Calculated properties

LiGaSe2(100) surface [P-4m2] / r2SCAN+rVV10 / surface energy 0.68 J/m2
Li2NiGa(111) surface [F-43m], no spin / DFT-PBEsol / surface energy 0.88 J/m2
Zr36SiO36(110) surface [Cm] / DFT-PBEsol / surface energy 2.06 J/m2
HfSn2O6 [Pmma], (201) surface / DFT-r2SCAN / surface energy 1.39 J/m2
TaNi2Ru(001) surface [Cmcm], no spin / DFT-PBEsol / surface energy 2.74 J/m2
Zn19S18 [P-4m2], (113) surface / DFT-r2SCAN / surface energy 1.24 J/m2
Cd2B2O5(10-1) surface [P-1] / DFT-r2SCAN / surface energy 0.61 J/m2
Ta2WS6 [Cm], (001) surface / DFT-r2SCAN / surface energy 0.05 J/m2
MgIn2S4 [Fd-3m], (100) surface / r2SCAN+rVV10 (remark: may be polar) / surface energy 0.84 J/m2
Ba3B2N4(011) surface [P212121] / DFT-r2SCAN / surface energy 0.61 J/m2
Tl2CdGeTe4(310) surface [I-42m] / r2SCAN+rVV10 / surface energy 0.38 J/m2
Ac2MgGeO6(111) surface [C2/m] / DFT-r2SCAN / surface energy 1.35 J/m2
IrPtAlSi3(01-12) surface [R3m] / DFT-r2SCAN / surface energy 1.18 J/m2
Cs3As(10-12) surface [P63cm] / r2SCAN+rVV10 (remark: may be polar) / surface energy 0.31 J/m2
Ti4Ru3Pt(111) surface [Pmmm] / DFT-r2SCAN / surface energy 2.28 J/m2
ZnGaAl2SiN5(10-3) surface [P21] / DFT-r2SCAN / surface energy 2.06 J/m2
ordered IrTe1.5Se1.5(3-2-12) surface [R-3] / r2SCAN+rVV10 / surface energy 0.19 J/m2
HgBe3Te4(11-20) surface [P63mc] / r2SCAN+rVV10 / surface energy 0.39 J/m2
TlGaO2(011) surface [Ima2] / DFT-r2SCAN / surface energy 0.72 J/m2
TaW4Pt7(10-1) surface [C2] / DFT-r2SCAN / surface energy 2.32 J/m2
CoGaGe(112) surface [Pnma], no spin / DFT-r2SCAN / surface energy 0.92 J/m2
WReB4(010) surface [Pmma] / DFT-r2SCAN / surface energy 3.75 J/m2
SrZn3Te4(102) surface [I-42m] / DFT-r2SCAN / surface energy 0.20 J/m2
Mo3Ga3Si2As [C2], (001) surface / r2SCAN+rVV10 / surface energy 2.18 J/m2
CoAlGeO5(001) surface [Cc], no spin / DFT-r2SCAN (remark: may be polar) / surface energy 1.81 J/m2
Ca5Zn12GaSb12(11-21) surface [P-31m] / DFT-r2SCAN / surface energy 0.49 J/m2
La12AuTa3O28(001) surface [P2/m] / DFT-r2SCAN (remark: may be polar) / surface energy 1.20 J/m2
Ba9Sn11O30(001) surface [P1] / DFT-r2SCAN / surface energy 1.14 J/m2
MgNbRhZn(100) surface [F-43m] / DFT-r2SCAN (remark: may be polar) / surface energy 1.89 J/m2
Cs2AuH2(100) surface [P21/m] / r2SCAN+rVV10 / surface energy 0.24 J/m2
Nb3Se7(0001) surface [P63/m] / vdW-DF-cx / surface energy 0.30 J/m2
ZnBe3Se4 [Pmn21], (210) surface / r2SCAN+rVV10 / surface energy 0.60 J/m2